Computed values

compound & space group & theory & real part of the dielectric function at 633 nm & dielectric loss factor ε″ at 633 nm wavelength \\
\hline
TiNbN2 & P4/mmm, No. 123 & r2SCAN & -18 & 3.6 \\
LuNiAl & P-62m & r2SCAN & 3.0 & 17 \\
Nb3ZnN & Cmcm, No. 63 & r2SCAN & 3.6 & 27 \\
Sc4Ru2CuAl & R-3m & r2SCAN & 5.6 & 12 \\
Sb8Se3 & R-3m, No. 166 & r2SCAN+rVV10 & 14 & 40 \\
Ag2SbAsTe4 & P2/m, No. 10 & r2SCAN+rVV10 & -9.6 & 75 \\
ordered ScSb0.8As0.2 & I4/mmm, No. 139 & r2SCAN & 8.6 & 16 \\
V3Mn & Cmcm, No. 63 & r2SCAN & 1.9 & 26 \\
ZrNi4Rh & F-43m, No. 216 & r2SCAN & -3.3 & 24 \\
Zr2PdCu & P4/mmm, No. 123 & r2SCAN & -7.5 & 14 \\
CaLa2HfP4 & P2/m & r2SCAN & 8.1 & 10 \\
Zn6Ga2Al & C2/m & r2SCAN & -29 & 40 \\
Pd6CuZn2 & P4_2/mnm, No. 136 & r2SCAN & -7.4 & 19 \\
Sc2ZrIr & Cmcm, No. 63 & r2SCAN & -0.48 & 20 \\
Zr2Pd3Au4 & C2/m & r2SCAN & 8.1 & 21 \\
Sr2Ni2Ag & Immm, No. 71 & r2SCAN & -1.4 & 16 \\